Simulation summary

YZrAg4 [P4/mmm] by r2SCAN meta-GGA => Y 4d PDOS at E_F (states/eV/Y atom) 0.43, Zr 4d PDOS at E_F (states/eV/Zr atom) 0.70, Ag 4d PDOS at E_F (states/eV/Ag atom) 0.025
strontium gallium germanide (SrGaGe3) [P21/m] by r2SCAN meta-GGA => unsigned quadrupole coupling constant (QCC) of Ga 6.24 MHz, highest Ga NQR frequency 3.12 MHz
La2RhPt3Zn4 [P-4m2] by r2SCAN meta-GGA => Pt 5d PDOS per atom integrated over occupied states 9.2, occupied Pt 5d band center relative to the Fermi level -3.35 eV, Zn 3d PDOS per atom integrated over occupied states 10, occupied Zn 3d band center relative to the Fermi level -7.31 eV
rubidium sodium protactinium sulfide (Rb2NaPaS4) [P2/m] by r2SCAN+rVV10 => electron effective mass along b 3.2 mₑ
Cl6GeMnSn [P-31c] by r2SCAN+U+rVV10 => distance to the convex hull 52 meV/atom, theoretical density 3.28 g/cm³, E_form (SOC) -1.166 eV per atom
PbZrO3 [Pba2] by r2SCAN meta-GGA => shear modulus G 57.3 GPa, Young's modulus (Y) 148 GPa, lateral contraction ratio ν 0.30, theoretical density 7.83 g/cm³, modulus of hydrostatic compression 121 GPa, universal elastic anisotropy index 0.26 [observed: PbZrO3 (Pbam): density = 8.3 g/cm³, bulk modulus = 102 GPa]
intermetallic Ca3Ag5Al6 [Pmmn] by r2SCAN meta-GGA => plasma energy ħω_p 4.05 eV, root-mean-square Fermi velocity 5.79 ×10⁵ m/s, ρ_0λ product 18.6 ×10⁻¹⁶ Ω m², minimum plasma frequency 2.69 eV, ω_p,max 5.14 eV, best-axis ρλ 11.8 ×10⁻¹⁶ Ω m²
palladium germanide (Pd5Ge3) [C2/c] by r2SCAN meta-GGA => DOS(E_F) 0.33 per eV per atom
Ni2SbAs [Pbcm] by r2SCAN meta-GGA => Sb-site V_zz 9.53 ×10²¹ V/m², quadrupole asymmetry parameter for antimony 0.29, unsigned quadrupole coupling constant (QCC) of Sb 125 MHz, highest Sb NQR frequency 36.9 MHz, As-site V_zz 3.58 ×10²¹ V/m², quadrupole asymmetry parameter for arsenic 0.09
Sr2MgTaO6 [Fm-3m] by r2SCAN meta-GGA => Bader partial charge averaged over Sr sites 1.64 e, Bader partial charge averaged over Mg sites 1.76 e, Bader partial charge averaged over Ta sites 2.98 e, Bader partial charge averaged over O sites -1.34 e
intermetallic Ti2Rh3Ir3 [Pm] by r2SCAN meta-GGA => Ti 3d PDOS at E_F (states/eV/Ti atom) 0.79, Rh 4d PDOS at E_F (states/eV/Rh atom) 0.50, Ir 5d PDOS at E_F (states/eV/Ir atom) 0.49
sodium thallium gallium selenide (Na2TlGaSe4) [I-42m] by r2SCAN+rVV10 shifted to the HSE06 gap => long-wavelength refractive index 2.67, high-frequency dielectric constant ε_∞ 7.16, n at 589 nm 3.08, birefringence in the long-wavelength limit 0.367, Δn(589 nm) 0.457, direct optical absorption onset E_onset at 1 μm⁻¹ 2.37 eV
intermetallic Mn4Fe2Ga3 [P-3m1] by r2SCAN meta-GGA => Bader partial charge averaged over Mn sites 0.32 e, Bader partial charge averaged over Fe sites -0.08 e, Bader partial charge averaged over Ga sites -0.37 e
potassium thallium bromide (KTlBr4) [Pnna] by r2SCAN+rVV10 => rate of change of the band gap with pressure -82.5 meV/GPa, computed ∂E_g/∂(ln V) 1.15 eV, computed rate of change of the minimum vertical gap with the natural logarithm of volume 1.15 eV, modulus of hydrostatic compression 14.0 GPa
neptunium selenide (Np3Se4) [I-43d] by r2SCAN meta-GGA => plasma energy ħω_p 1.08 eV, root-mean-square Fermi velocity 1.60 ×10⁵ m/s, ρ_0λ product 69.9 ×10⁻¹⁶ Ω m², spin polarisation of the current 100 %
iron palladium fluoride (FePd2F8) [C2/m] by r2SCAN+U => Fe-site V_zz -1.79 ×10²¹ V/m², quadrupole asymmetry parameter for iron 0.14